Simulation summary

We ran harmonic transition-state theory on optB88-vdW//rev-vdW-DF2 on the CH3CO + O → CH2CO + OH reaction with all species adsorbed on Ru(10-15) (remark: the same calculation in rev-vdW-DF2 missed its lab check on barriers) and found that its log10 of the forward rate constant in s⁻¹ at 200 °C, per site at unit coverages is 0.2, its log10 of the forward rate constant in s⁻¹ at 300 °C, per site at unit coverages is 2.3, its log10 of the forward rate constant in s⁻¹ at 400 °C, per site at unit coverages is 3.7 and its log10(k_rev/s⁻¹) at 300 °C, per site at unit coverages is 4.0.
We ran harmonic transition-state theory on RPBE//rev-vdW-DF2 on the decomposition of the SiN adsorbate to N and Si adatoms on molybdenum (321) (remark: the barrier may be too low, as DFT didn't follow the whole path) and found that its log10 of the forward rate constant in s⁻¹ at 200 °C is 9.5, its log10 of the forward rate constant in s⁻¹ at 300 °C is 10.1, its log10 of the forward rate constant in s⁻¹ at 400 °C is 10.5 and its log10(k_rev/s⁻¹) at 300 °C, per site at unit coverages is 4.9.
When the reaction (Cp)* → CHCHCHCHCH* on Ni/Si-terminated NiSi(111) is calculated with harmonic transition-state theory on r²SCAN+rVV10//rev-vdW-DF2 (remark: the same calculation in rev-vdW-DF2 missed its lab check on barriers), the log10 of the forward rate constant in s⁻¹ at 200 °C is -3.6, the log10 of the forward rate constant in s⁻¹ at 300 °C is -0.6, the log10 of the forward rate constant in s⁻¹ at 400 °C is 1.5 and the log10(k_−1/s⁻¹), reverse step, T = 300 °C is 2.1.
When the elementary step BHCl2* + * → BCl2* + H* on Ir(111) is calculated with harmonic transition-state theory on rev-vdW-DF2 (remark: this method missed its lab check on barriers; the saddle is mainly another motion than the bond's breaking), the log10 of the forward rate constant in s⁻¹ at 200 °C is 11.3, the log10 of the forward rate constant in s⁻¹ at 300 °C is 11.6, the log10 of the forward rate constant in s⁻¹ at 400 °C is 11.9, the log10(k_rev/s⁻¹) at 300 °C, per site at unit coverages is 4.6 and the reactive sticking coefficient at 300 °C (log10) is 0.0.
When splitting of cyclo[CH(SiCl)CHCHCHCH]* into cyclopentadienyl* and SiCl* on CsCl-type RuSi(110) with mixed Ru/Si termination is calculated with harmonic transition-state theory on r²SCAN+rVV10//rev-vdW-DF2 (remark: the same calculation in rev-vdW-DF2 missed its lab check on barriers), the log10 of the forward rate constant in s⁻¹ at 200 °C is 5.0, the log10 of the forward rate constant in s⁻¹ at 300 °C is 6.4, the log10 of the forward rate constant in s⁻¹ at 400 °C is 7.4 and the log10(k_rev/s⁻¹) at 300 °C, per site at unit coverages is 10.1.
When *Ti(NH)Cl + *H → *Ti(NH) + *HCl on the mixed N/Ti-terminated TiN(100) surface is calculated with harmonic transition-state theory on optB88-vdW//rev-vdW-DF2 (remark: the same calculation in rev-vdW-DF2 missed its lab check on barriers; the saddle is only one stage's, and another may be higher; freeing the products takes more than this barrier; a lower minimum lies just before the saddle; DFT didn't follow the whole path; a reactant or product has no intact minimum), the log10 of the forward rate constant in s⁻¹ at 200 °C, per site at unit coverages is -11.5, the log10 of the forward rate constant in s⁻¹ at 300 °C, per site at unit coverages is -7.0 and the log10 of the forward rate constant in s⁻¹ at 400 °C, per site at unit coverages is -3.8.
We ran harmonic transition-state theory on r²SCAN+rVV10//rev-vdW-DF2 on the reaction H2O* + F* → HF* + OH* on Rh(211) (remark: the same calculation in rev-vdW-DF2 missed its lab check on barriers; the saddle is mainly another motion than the bond's breaking; the slab's lower magnetic state isn't used) and found that its log10 of the forward rate constant in s⁻¹ at 200 °C, per site at unit coverages is 9.0, its log10 of the forward rate constant in s⁻¹ at 300 °C, per site at unit coverages is 9.3, its log10 of the forward rate constant in s⁻¹ at 400 °C, per site at unit coverages is 9.6 and its log10(k_rev/s⁻¹) at 300 °C, per site at unit coverages is 11.1.
When CH2CC* → CHCC* + H* on Al/Ni-terminated NiAl(110) is calculated with harmonic transition-state theory on optB88-vdW//rev-vdW-DF2 (remark: the same calculation in rev-vdW-DF2 missed its lab check on barriers), the log10 of the forward rate constant in s⁻¹ at 200 °C is 0.6, the log10 of the forward rate constant in s⁻¹ at 300 °C is 2.8, the log10 of the forward rate constant in s⁻¹ at 400 °C is 4.4 and the log10(k_rev/s⁻¹) at 300 °C, per site at unit coverages is 5.9.